AlGa3N3As (Cm) by DFT (PBEsol) => near-Fermi-level density of states (DOS, window half-width ≈ 0.2 eV) 0.083 states/eV per atom
W3TaRh2 (Fmm2) by WC => near-Fermi-level density of states (DOS, window half-width ≈ 0.2 eV) 0.957 states/eV per atom
MgSn₅ (R32) by DFT (PBEsol) => near-Fermi-level density of states (DOS, window half-width ≈ 0.2 eV) 0.513 states/eV per atom, directionally averaged bare plasma frequency 7.638 eV, bare in-plane plasma frequency ω_p,ab 7.839 eV, unscreened plasma frequency along c 7.221 eV, bulk resistivity × MFP, directional mean 9.430 10⁻¹⁶ Ω m², ab-plane ρ × λ 9.145 10⁻¹⁶ Ω m²
CdPtNiPb (F-43m) by HSE06 hybrid DFT => near-Fermi-level density of states (DOS, window half-width ≈ 0.2 eV) 0.364 states/eV per atom, mean Fermi velocity ⟨v_F⟩ 8.247 10⁵ m/s
Al₃Ni₂ (Immm), -1% (100) biaxial strain by optB88-vdW => near-Fermi-level density of states (DOS, window half-width ≈ 0.2 eV) 0.417 states/eV per atom
La₂AgSi (Fm-3m) by r2SCAN meta-GGA => near-Fermi-level density of states (DOS, window half-width ≈ 0.2 eV) 0.932 states/eV per atom, mean Fermi velocity ⟨v_F⟩ 2.384 10⁵ m/s
PtAu2 (I4/mmm) by rMS-RPBEl => near-Fermi-level density of states (DOS, window half-width ≈ 0.2 eV) 0.420 states/eV per atom, mean Fermi velocity ⟨v_F⟩ 8.225 10⁵ m/s
RuSn₂ (I4/mcm) by r2SCAN+SOC => near-Fermi-level density of states (DOS, window half-width ≈ 0.2 eV) 0.610 states/eV per atom
Ta₂NbSiC₄ (P3m1) by OFR2 => near-Fermi-level density of states (DOS, window half-width ≈ 0.2 eV) 0.471 states/eV per atom
HfTiMnAu (P4mm), in the unit cell of HfTiMnNi by DFT (PBEsol) => near-Fermi-level density of states (DOS, window half-width ≈ 0.2 eV) 0.747 states/eV per atom, mean Fermi velocity ⟨v_F⟩ 3.627 10⁵ m/s
NiAs-type IrSb, under uniaxial strain of +3.6% in the [1-100] direction, other dimensions fixed by HSE06 hybrid DFT => near-Fermi-level density of states (DOS, window half-width ≈ 0.2 eV) 0.371 states/eV per atom, mean Fermi velocity ⟨v_F⟩ 9.554 10⁵ m/s, strain energy E_s 20.87 meV/atom, uniaxial stress σ (positive in tension) 9.090 GPa
Ta₄WV (P4/mmm) by SCAN => near-Fermi-level density of states (DOS, window half-width ≈ 0.2 eV) 1.205 states/eV per atom
NbO (Pm-3m), under uniaxial strain of +1% in the [111] direction, other dimensions fixed by DFT (PBEsol) => near-Fermi-level density of states (DOS, window half-width ≈ 0.2 eV) 0.379 states/eV per atom, directionally averaged bare plasma frequency 5.484 eV, bare in-plane plasma frequency ω_p,ab 5.496 eV, unscreened plasma frequency along c 5.459 eV, bulk resistivity × MFP, directional mean 10.29 10⁻¹⁶ Ω m², ab-plane ρ × λ 10.24 10⁻¹⁶ Ω m²
Al5Si (Cmmm) by HSE06 hybrid DFT => near-Fermi-level density of states (DOS, window half-width ≈ 0.2 eV) 0.345 states/eV per atom
ScTiRh (P4/nmm), on the lattice of ScTiCu by PBEsol+SOC => near-Fermi-level density of states (DOS, window half-width ≈ 0.2 eV) 1.111 states/eV per atom
HfSiC₂ (Pmn2₁) by r2SCAN meta-GGA => near-Fermi-level density of states (DOS, window half-width ≈ 0.2 eV) 0.141 states/eV per atom
HfSi (Cmcm) by HISS => near-Fermi-level density of states (DOS, window half-width ≈ 0.2 eV) 0.191 states/eV per atom
Si₃C (R3m), at 2.5 gigapascals by vdW-DF2 => near-Fermi-level density of states (DOS, window half-width ≈ 0.2 eV) 0.082 states/eV per atom
Zr2Ni2GeSi (P4mm) by HSE06 hybrid DFT => near-Fermi-level density of states (DOS, window half-width ≈ 0.2 eV) 0.357 states/eV per atom
ZnWF6 (P312) by DFT-LDA (remark: doubtful: a missing or small moment may come from starting with too little spin, or none) => near-Fermi-level density of states (DOS, window half-width ≈ 0.2 eV) 1.531 states/eV per atom
ordered Ta₁.₅Nb₂.₅Pt (Amm2) by r2SCAN meta-GGA => near-Fermi-level density of states (DOS, window half-width ≈ 0.2 eV) 1.049 states/eV per atom
Ti2WB2 (P4/mbm) by revTPSS => near-Fermi-level density of states (DOS, window half-width ≈ 0.2 eV) 0.450 states/eV per atom
AlTe (Fm-3m), under uniaxial strain of +1.5% in the [001] direction, other dimensions fixed by HSE06 hybrid DFT => near-Fermi-level density of states (DOS, window half-width ≈ 0.2 eV) 0.419 states/eV per atom, mean Fermi velocity ⟨v_F⟩ 10.02 10⁵ m/s, strain energy E_s 1.888 meV/atom, uniaxial stress σ (positive in tension) 1.217 GPa
TiWCoCu (Pmmm) by HSE06 hybrid DFT => near-Fermi-level density of states (DOS, window half-width ≈ 0.2 eV) 0.623 states/eV per atom, mean Fermi velocity ⟨v_F⟩ 4.672 10⁵ m/s, shear modulus (VRH average) 74.32 GPa, Young's modulus (Voigt–Reuss–Hill average) 199.8 GPa, ν (Hill average) 0.344, longitudinal sound velocity v_l (polycrystalline) 5.286 km/s
GaSb (Fm-3m) by r2SCAN+rVV10 => near-Fermi-level density of states (DOS, window half-width ≈ 0.2 eV) 0.547 states/eV per atom, mean Fermi velocity ⟨v_F⟩ 11.66 10⁵ m/s
TaCr₂ (Fd-3m), +1% strain applied along the [111] axis by DFT (PBEsol) => near-Fermi-level density of states (DOS, window half-width ≈ 0.2 eV) 1.010 states/eV per atom, strain energy E_s 0.997 meV/atom, uniaxial stress σ (positive in tension) 2.449 GPa
LuHfZr₂ (Cmmm) by HSE12s => near-Fermi-level density of states (DOS, window half-width ≈ 0.2 eV) 1.195 states/eV per atom, mean Fermi velocity ⟨v_F⟩ 3.832 10⁵ m/s
BaMn₂Sn₂ (I4/mmm) by HSE06 hybrid DFT => near-Fermi-level density of states (DOS, window half-width ≈ 0.2 eV) 0.123 states/eV per atom, maximum site-projected spin moment 4.541 Bohr magnetons
NbPt₂ (Immm), +2% strain applied along the [010] axis by r2SCAN+SOC => near-Fermi-level density of states (DOS, window half-width ≈ 0.2 eV) 0.525 states/eV per atom, mean Fermi velocity ⟨v_F⟩ 6.255 10⁵ m/s, strain energy E_s 4.341 meV/atom, uniaxial stress σ (positive in tension) 4.340 GPa
RhCuTe₄ (P2/m) by r2SCAN+SOC => near-Fermi-level density of states (DOS, window half-width ≈ 0.2 eV) 0.318 states/eV per atom
NbPtAl₂ (P4/mmm) by r2SCAN meta-GGA => near-Fermi-level density of states (DOS, window half-width ≈ 0.2 eV) 0.458 states/eV per atom, mean Fermi velocity ⟨v_F⟩ 4.730 10⁵ m/s
Pd3Bi (Pmmn) by r2SCAN meta-GGA => near-Fermi-level density of states (DOS, window half-width ≈ 0.2 eV) 0.482 states/eV per atom